Computed values

| Formula | Symmetry | System | lab value | Theory | Remark | Result |
|---|---|---|---|---|---|---|
| bismite (bismuth(III) oxide) | - | - | formation enthalpy -573.9 kJ/mol (α (bismite), 298 K) | rSCAN | doubtful: it includes the strain energy of another functional's geometry | heat of formation -1.35 eV atom⁻¹ |
| hafnia(100) surface | #137 | 7.2-Å-thick slab | HfO2 (phase not stated): electron affinity 2.7 eV | LDA | - | electron affinity χ 2.55 eV |
| chromium disilicide | #139 | Re_Cr defect, 1 out of 9 | - | vdW-DF | doubtful: it includes the strain energy of another functional's geometry | substitution energy E_sub 0.07 eV |
| ordered AlP0.5Sb0.5(010) surface | #8 | 6.2-Å-thick slab | - | HSE06@PBE | doubtful: the step to a band edge, which was taken from another method's bands, may not hold here | theoretical band gap 0.78 eV |